gaseous Ni(allyl)2, name: bis(allyl)nickel; PBE0-D3(BJ)//ωB97X-D3(BJ) (remark: not checked against measurements); vertical ionization energy: 7.24 eV; adiabatic electron affinity: 0.01 eV; anion vertical detachment energy: 1.07 eV
Cu (space group Fm-3m, cubic), He–vacancy complex, He adjacent to 12 Cu; r2SCAN; vibrational energy ħω of He in the fixed host (lowest of three modes): 47 meV; vibrational energy ħω of He in the fixed host (middle of three modes): 47 meV; vibrational energy ħω of He in the fixed host (highest of three modes): 47 meV
Ca-doped wurtzite ZnO with Ca on 4.17% of cation sites, fully relaxed, single Zn46Ca2O48 SQS, single domain; r²SCAN+rVV10 (remark: this method missed its lab check); piezoelectric constant d33: 15.1 pm/V; piezoelectric constant d31: -7.3 pm/V; piezoelectric constant d15: -14.6 pm/V; piezoelectric constant d33,f of a clamped film (along c): 6.79 pm/V
interstitial O in amorphous In2O3, at a site where it rests at charge 0 as a peroxide ion, with O bonded to In at 2.22 Å, In at 2.28 Å, In at 2.34 Å, and O bonded to In at 2.15 Å, In at 2.51 Å, Fermi level at the conduction band minimum, against ½O2; HSE06 (remark: a learned potential made the glass; not checked against measurements, and a related check on crystals missed; a single hole may be bound too weakly; one site in one model); formation energy (charge -1): 0.29 eV
reaction Ti(N(CH3)2)3(Cp)* → Ti(N(CH3)2)3* + (Cp)* on Si-terminated C54-TiSi2(111); rev-vdW-DF2 (remark: this method puts whole depositions too far uphill; the surface itself rearranges); reaction energy (each species adsorbed separately): -0.25 eV
Sc-doped wurtzite GaN with Sc on 50% of cation sites, zero external stress, random alloy modelled by one Ga24Sc24N48 SQS; LDA (remark: not checked against measurements); longitudinal sound speed along c at open circuit: 6.46 km/s
non-crystalline HfO2 with 6.7 surface OH groups per square nanometer, reaction O-H* + Hf(MeCp)2Me(OMe) → O-Hf(MeCp)2(OMe)* + CH4 (Hf(MeCp)2Me(OMe) = methoxo(methyl)bis(methylcyclopentadienyl)hafnium) at a full inhibitor layer of acetic acid (bound by AcOH + OH* → C2H3O2* + H2O; 6.7 per nm²), less one molecule per cell,, 1.19 nm² periodic slab, gas held at 10 Pa; transition-state theory on ωB97M-V//r²SCAN+rVV10 (remark: not checked against measurements; a lower path may exist; a spectator ligand has slipped on or left its metal; a surface atom is drawn up, over an unknown barrier; an unconfirmed saddle; one patch of a glass that a learned potential made; with estimated vibrations); log10 of the net rate per site in s⁻¹, ignoring competing reactions (150 °C): -16.8; log10 of the net rate per site in s⁻¹, ignoring competing reactions (250 °C): -14.5; log10 of the net rate per site in s⁻¹, ignoring competing reactions (350 °C): -12.9
Gd-doped polar orthorhombic HfO2 (Pca2₁) with Gd on 12.5% of cation sites and charge-compensating vacancies on 3.12% of O sites, single-domain (001) epitaxial film at 0% in-plane biaxial strain, single Hf28Gd4O62 SQS, 1 ∥ long axis, 3 ∥ polarization defined relative to the fluorite phase; PBEsol (remark: not checked against measurements); elastic constant C44: 75 GPa; elastic constant C55: 57 GPa; elastic constant C66: 100 GPa
the reaction MoH2Cp2* → MoH2(Cp)* + (Cp)* on Mo(110) precovered with 6.8 O per nm², 1.75 nm² cell; harmonic transition-state theory on optB88-vdW//rev-vdW-DF2 (remark: the same calculation in rev-vdW-DF2 missed its lab check on clean surfaces' barriers; may be too fast, as any rise to the separated fragments isn't counted); log10 of the forward rate constant in s⁻¹ (200 °C): 11.9; log10 of the forward rate constant in s⁻¹ (300 °C): 12.0; log10 of the forward rate constant in s⁻¹ (400 °C): 12.2; log10 of the reaction probability per collision from the gas (300 °C, if the layer doesn't block it): 0.0
Si(100)-(2×1), with one F on each dimer atom, one impact of a neutral 50 eV Ar atom, incident along the normal, on a line that passes 1.31 Å from Si 2.5 Å below the top and 0.63 Å from Si 3.9 Å below the top, slab at 0 K, depths below the host's highest atom, negative above it; r²SCAN molecular dynamics (remark: one trajectory, not a mean); kinetic energy of the projectile (at 26.2 fs): 47.44 eV; kinetic energy of the projectile (at 30.5 fs): 44.76 eV; kinetic energy of the projectile (at 48 fs): 13.98 eV; kinetic energy of the projectile (at 56 fs): 2.61 eV; kinetic energy of the projectile (at 221 fs): 0.91 eV; kinetic energy of the projectile (at 326 fs): 0.97 eV
gaseous WO2Br, 10 Pa in 100 Pa N2; unimolecular rate theory on CCSD(T)//PBE0-D3(BJ) (remark: the same calculation in ωB97M-V missed its lab check on main-group rates); log10 of an upper bound on the total one-step unimolecular decomposition rate in s⁻¹ (100 °C): -40.7; log10 of an upper bound on the total one-step unimolecular decomposition rate in s⁻¹ (200 °C): -29.5; log10 of an upper bound on the total one-step unimolecular decomposition rate in s⁻¹ (300 °C): -22.2; log10 of an upper bound on the total one-step unimolecular decomposition rate in s⁻¹ (400 °C): -17.2
the reaction Rh(CH3C(O)CHC(CH2)O)(cod)* → Rh(cod)* + CH3C(O)CHC(CH2)O* on Rh(111), cod: 1,5-cyclooctadiene; r²SCAN+rVV10//rev-vdW-DF2 (remark: the same calculation in rev-vdW-DF2 missed its lab check; the slab's lower magnetic state isn't used); activation barrier from the adsorbed reactant: 0.43 eV
the gas-phase reaction As(iPr)Cl2 → AsCl2 + iPr; a collision-limit estimate on ωB97M(2)//PBE0-D3(BJ) (remark: not checked against measurements); log10 of an upper bound on the high-pressure rate constant in s⁻¹ (200 °C): -8.5; log10 of an upper bound on the high-pressure rate constant in s⁻¹ (300 °C): -3.6; log10 of an upper bound on the high-pressure rate constant in s⁻¹ (400 °C): -0.2
the reaction AlH3Cl* → AlH2Cl* + H* on Ir(111); r²SCAN+rVV10//rev-vdW-DF2 (remark: the same calculation in rev-vdW-DF2 missed its lab check; a bond is so stretched that an adsorbate may be little more than its pieces; no saddle was found on the path); energy of the proposed path's top above the adsorbed reactant: 0.17 eV
gaseous TaCl3(NMe2), name: trichloro(dimethylamido)tantalum; binary-encounter-Bethe (BEB) theory on Hartree-Fock orbitals with an ωB97M-V threshold (remark: not checked against measurements; Hartree-Fock's electronic state may differ from DFT's); peak total electron-impact ionization cross section: 20.5 Å²; electron energy at the peak of the ionization cross section: 74 eV
wurtzite GaN with Y on 33.3% of the cation sites, (0001) film at -3% biaxial strain, one quasi-random Ga32Y16N48 cell, single domain; r2SCAN (remark: not checked against measurements); piezoelectric constant e33: 0.94 C/m²; piezoelectric constant e31: -0.80 C/m²; piezoelectric constant e15: -0.68 C/m²; piezoelectric constant e31,f of a clamped film: -1.24 C/m²
zircon (ZrSiO4), F replacing O, charge +1, atom: Si with 3 O at 1.59 Å and 1 F at 1.68 Å, 1.7 Å from the defect; r2SCAN; Bader charge of Si (ground state): 3.19 e; change in the Bader charge of Si (from the perfect crystal): 0.00 e
elementary step CH2C(CH)N* + * → CH2CCH* + N* on θ-CuAl2(001) with Al termination; harmonic transition-state theory on RPBE//rev-vdW-DF2; log10 of the backward rate constant in s⁻¹ (300 °C, per site at unit coverages): -3.8
ClF3 adsorbed on amorphous SiO2 with 4.1 Si-CH3 per nm², coverage 0.69 per nm², reacted: split into FCl (unbound), CH3F (with CH3 from the surface, unbound) and F (on Si), 2 Cl-F bonds opened; RPBE-D3//r²SCAN+rVV10 (remark: not checked against measurements; one small patch, and a learned potential made the glass; other products may be lower); reactive adsorption energy from the gas (negative if exothermic): -5.71 eV
Ru on W's site in free-standing monolayer 2H-WS2; dielectric-dependent range-separated hybrid r²SCAN; most stable charge with Fermi level in mid gap: 0.00 e; highest stable charge: 2 e; lowest stable charge: -1 e
clean Ru(0001), reaction [C2H3O2]* + HfCpCl3 → Cl* + [C2H3O2]Hf(C5H5)Cl2* (HfCpCl3 = trichloro(cyclopentadienyl)hafnium) at a full inhibitor layer of acetic acid (bound by AcOH → C2H3O2* + ½ H2; 7.6 per nm²), less one molecule per cell,, 1.57 nm² periodic slab, gas held at 10 Pa; transition-state theory on optB88-vdW//r²SCAN+rVV10 (remark: not checked against measurements; with estimated vibrations); Arrhenius activation energy of the reaction from the adsorbed state (250 °C): 0.91 eV; log10 of the rate constant of the reaction from the adsorbed state in s⁻¹ (250 °C): 3.0; log10 of the reverse rate constant in s⁻¹ (250 °C): -3.4; log10 of the reaction probability per collision (250 °C): -10.4
gas-phase reaction Rh(Me-amd)(CO)2 → Rh(CO)2 + Me-amd, Me-amd: N,N'-dimethylacetamidinate; ωB97M-V//PBE0-D3(BJ) (remark: not checked against measurements; unsure, as CCSD(T) disagrees); reaction enthalpy at 298 K: 369.4 kJ/mol
AlN, Hf replacing Al next to a vacancy on the Al sublattice, lowest formation energy configuration for each q; DD-r²SCAN (remark: not checked against measurements); lowest principal value of the elastic dipole (positive if it expands the crystal) (charge -1, Fermi level at the valence band top): -4.5 eV; middle principal value of the elastic dipole (positive if it expands the crystal) (charge -1, Fermi level at the valence band top): 23.2 eV; highest principal value of the elastic dipole (positive if it expands the crystal) (charge -1, Fermi level at the valence band top): 24.8 eV
InP, Au replacing In, overall spin moment 2 μB when the defect charge is 0, 1 μB when it is -1; HSE06 (remark: the spin is unsure; from an extrapolated curve; such barriers missed their lab check, and real ones can be far lower); classical capture barrier from the configuration-coordinate curves (electron capture at charge 0): 0.98 eV; classical capture barrier from the configuration-coordinate curves (hole capture at charge -1): 0.21 eV
low-density a-InGaZnO4 model with ρ = 5.24 g·cm⁻³, Zn atom (bonded to 5 O; 2.51 Å from the defect) at interstitial H (charge -1; as a hydroxyl; nearest metals Zn at 2.5 Å, Ga at 2.5 Å, In at 2.6 Å, In at 2.7 Å and Zn at 3.0 Å); HSE06 on r²SCAN geometries (remark: such values missed their lab check; a learned potential made the glass; metals trap two of the electrons, and in HSE06 such forms are almost never as stable as charge +1; includes a lasting rearrangement of the glass); quadrupole coupling C_Q of ⁶⁷Zn: 21.6 MHz
GaN (0001) surface, 2×2, Ga adatoms, otherwise adsorbate-free, reaction InCH3(g) → InCH3* (adsorption of a growth species), in-plane supercell area 1.05 nm²; RPBE//r²SCAN+rVV10 (remark: not checked against measurements); adsorption energy (negative if bound): -1.61 eV
Ta(NH3)Br* on the N-terminated ε-TaN(10-11) surface; RPBE//rev-vdW-DF2 (remark: the same calculation in rev-vdW-DF2 missed its lab check); formation energy (against Ta(s), HBr(g), NH3(g) and H2(g)): -1.95 eV
amorphous mixed oxide of indium, gallium and zinc in the atomic proportions 2:1:1, Ga atom (bonded to 4 O; 2.62 Å from the defect) at interstitial H (charge -1; as a hydroxyl; nearest metals Ga at 2.5 Å, Ga at 2.6 Å, In at 2.7 Å, In at 2.7 Å and In at 2.8 Å); r2SCAN (remark: such values missed their lab check; a learned potential made the glass; metals trap two of the electrons, and in HSE06 such forms are almost never as stable as charge +1; includes a lasting rearrangement of the glass); quadrupole coupling C_Q of ⁷¹Ga: 11.6 MHz; field-gradient asymmetry η: 0.54
Al-terminated RuAl(100) slab carrying adsorbed Al(CH3CH(CH2)CH3)Cl2; r²SCAN+rVV10//rev-vdW-DF2 (remark: the same calculation in rev-vdW-DF2 missed its lab check); adsorption energy (negative if bound): -2.45 eV; formation energy (against Al(s), CH4(g), HCl(g) and H2(g)): -1.81 eV
WC (space group P-6m2, hexagonal), Ru hopping between interstitial positions; r2SCAN; Bader charge of Ru (in the lowest state): -0.38 e; magnetic moment of Ru (in the lowest state): 0.0 μB; relaxation volume (in the lowest state): 22.1 Å³; shortest Ru-C distance (in the lowest state): 1.84 Å; shortest Ru-W distance (in the lowest state): 2.32 Å
4H-SiC (space group P63mc), B on Si's site next to a vacancy of C, 4H polytype, charge 0, spin 1/2, on the hexagonal site of C and the quasi-cubic site of Si, about Cs symmetry, nucleus: Si with 4 C at 1.88 Å, 3.04 Å from the atom with the most spin, mean of 2 alike; PBEsol on HSE06 geometries; net spin on the atom (in its Voronoi cell): 0.019 electrons
one Cu atom on free-standing graphene with a divacancy whose 4 rim atoms are replaced by N and O in turn; RPBE on r²SCAN+rVV10 geometries (remark: not checked against measurements; leaving the opening costs more); barrier to pass through the sheet from where it lands: 0.06 eV